dissociation of adsorbed Si3H8 into adsorbed SiH3SiH2 and SiH3 on the Si-terminated (112) surface of tetragonal MoSi2 carrying 14.5 F atoms per nm², 1.24 nm² cell by harmonic transition-state theory on optB88-vdW//rev-vdW-DF2 (remark: the same calculation in rev-vdW-DF2 missed its lab check on clean surfaces' barriers; the layer has a lower arrangement that the search missed; the surface itself rearranges; counts from the reactant's rearranged layer; may include a further rebuilding of the surface; no saddle, and the path may rise further) → log₁₀ of the reaction probability per gas-surface collision at 300 °C, without blocking by the layer -18.2
bond-breaking step IrF6* → IrF5* + fluorine adatom on iridium (211) with a preadsorbed NH density of 7.3 nm⁻², 1.09 nm² cell by harmonic transition-state theory on rev-vdW-DF2 (remark: this method missed its lab check on clean surfaces' barriers; the layer rearranges into a higher form than its reference, and a lower one may exist; may be too fast, as any rise to the separated fragments isn't counted) → log₁₀ of the reaction probability per gas-surface collision at 300 °C, without blocking by the layer 0.0
Si0.5Ge0.5(100)-(2×1), with one H on each dimer atom, etch step (*Si)2(*SiH)GeF + HF(g) → (*Si)2GeF2 + *SiH2 (HF breaking the Ge-Si dimer bond), at a site where one Ge atom starts bonded to F at 1.76, Si at 2.40, Si at 2.41, Si at 2.45 Å, 1.22 nm² cell by transition-state theory on HSE06-D3(BJ)//r2SCAN+rVV10 (remark: r2SCAN+rVV10 missed its lab check on barriers; one random arrangement of the alloy) → log10 k_ads→TS (s⁻¹) at 25 °C, adsorbed state as reactant -14.6, log10 k_ads→TS (s⁻¹) at 250 °C, adsorbed state as reactant -2.8, log10 k_ads→TS (s⁻¹) at 600 °C, adsorbed state as reactant 3.4
Ni2Al3 [P-3m1, trigonal], vacancy-mediated Nb diffusion, on Ni's site, paired with a vacancy of Ni by optB86b-vdW on r2SCAN geometries (remark: the same calculation in r2SCAN missed its lab check; may not be converged with the cell's size; an upper bound) → E_a for diffusion at constant c_v 0.85 eV
clean NiSi(010) (Pnma setting, b the shortest axis), C atom (bonded to H, 2 C and Mg; one of 5 alike) of adsorbed MgCp2 (with a ligand detached from its metal), coverage 0.89 per nm² by r2SCAN on r2SCAN+rVV10 geometries (remark: the thin slab distorts; the surface is metastable, as it has a lower form; partly dissociated, with a bond stretched by over 18%; at best metastable, as a reacted form is lower) → ground-state partial charge on C from Bader analysis -0.25 e, full span of initial-state C 1s XPS shifts within the set of like atoms (highest − lowest) 0.11 eV
zircon-type ZrSiO4, V_Si-V_O complex, charge -1, spin 1/2, about C1 symmetry, nucleus: Zr with 8 O at 1.92 to 2.38 Å, 4.51 Å from the atom with the most spin by DD-PBE0 on HSE06 geometries (remark: this charge is never the stable one; the isotropic part lacks core polarization) → ⁹¹Zr anisotropic hyperfine coupling constant b (A∥ = a + 2b) -0.66 MHz
amorphous Ga-Zn oxide (Ga:Zn = 1:2), Zn atom (bonded to 4 O; 3.89 Å from the defect) at interstitial H (charge +1; as a hydroxyl; nearest metals Zn at 2.4 Å, Zn at 2.5 Å, Ga at 2.6 Å, Zn at 2.7 Å and Ga at 3.4 Å) by HSE06 on r2SCAN geometries (remark: such values missed their lab check; a learned potential made the glass; includes a lasting rearrangement of the glass) → ⁶⁷Zn quadrupole coupling C_Q (eQV_zz/h) -18.9 MHz
β-carborundum, Fe_Si center, net spin 2 μB at charge +2 and 1 μB at charge +1 by DFT (r2SCAN) (remark: the spin is unsure; one charge would lose its carrier to a band; such energies were too low in their lab check) → vertical emission energy for radiative capture of an electron by the defect in charge state +2 1.58 eV, vertical excitation energy from the VBM to the defect level, initial charge state +2 0.14 eV